DFT results

binary-encounter-Bethe (BEB) theory on Hartree-Fock orbitals with an ωB97M-V threshold run on gaseous SeOF3, name: trifluorooxoselenium (remark: not checked against measurements) finished: maximum total electron-impact ionization cross section = 6.63 Å², position of the maximum in the electron ionisation cross-section = 115 eV
binary-encounter-Bethe (BEB) theory on Hartree-Fock orbitals with an ωB97M-V threshold run on gaseous NbBr, name: niobium monobromide (remark: not checked against measurements; Hartree-Fock's electronic state may differ from DFT's) finished: maximum total electron-impact ionization cross section = 10.2 Å², position of the maximum in the electron ionisation cross-section = 57 eV
binary-encounter-Bethe (BEB) theory on Hartree-Fock orbitals with an ωB97M-V threshold run on gaseous Si(CH2Ph)F3, name: (benzyl)trifluorosilane (remark: not checked against measurements) finished: maximum total electron-impact ionization cross section = 18.8 Å², position of the maximum in the electron ionisation cross-section = 86 eV
binary-encounter-Bethe (BEB) theory on Hartree-Fock orbitals with an ωB97M-V threshold run on gaseous CoClBr, name: bromochlorocobalt (remark: not checked against measurements; Hartree-Fock's electronic state may differ from DFT's) finished: maximum total electron-impact ionization cross section = 9.75 Å², position of the maximum in the electron ionisation cross-section = 70 eV